First-principles data

DFT-HSE06 predicts that Ga on Al's site next to interstitial N in wurtzite AlN [P63mc] (charge +2, spin 1/2, about C1 symmetry, nucleus: N with 4 Al at 1.83 to 1.90 Å, 3.7 Å from the atom with the most spin) has a ¹⁴N isotropic hyperfine coupling constant of 4.58 MHz, an axial part b of the ¹⁴N hyperfine interaction (A∥ = a_iso + 2b) of 1.53 MHz, a quadrupolar coupling constant C_Q for nitrogen-14 of -0.35 MHz, an asymmetry of the EFG tensor of 0.81, a net spin within the atom's Voronoi cell of 0.026 electrons and a spin-up minus spin-down s occupation in the atom's PAW sphere of 0.002 electrons.
PBEsol on HSE06 geometries predicts that the Cd-Mn pair (Cd_Ga–Mn_Ga) in wurtzite GaN (charge -1, spin 2, about Cs symmetry, nucleus: N with 1 Mn at 1.87 Å, 2 Ga at 1.90 Å and 1 Cd at 2.22 Å, 1.87 Å from the atom with the most spin) has a ¹⁴N isotropic hyperfine coupling constant of 0.07 MHz, an axial part b of the ¹⁴N hyperfine interaction (A∥ = a_iso + 2b) of -1.34 MHz and a net spin within the atom's Voronoi cell of 0.030 electrons.